{"formula": "Si: the Si(001) surface with 1 Br, 1 P and 1 Si added, structure 0e2a53", "xc": "r²SCAN", "energy relative to the starting structure [eV]": -1.30}